First-principles data

ZrMoSi2C4 (P3m1), P3m1 order with 20% unlike pairs
functional: mBEEF
remark: doubtful: the average over energy may be far from the value at the Fermi level itself, and can even change the other way
near-Fermi-level density of states (DOS, window half-width ≈ 0.4 eV): 0.314 states/eV per atom